Calculated properties

Calculations on Hg4Na6Rb (No. 187) with r²SCAN yield an electrons per atom (filled shells, Rb 4p) of 6.0, a band centre from the Fermi level (filled shells, Rb 4p) of -13.00 eV, an electrons per atom (filled shells, Hg 5d) of 10 and a band centre from the Fermi level (filled shells, Hg 5d) of -7.54 eV.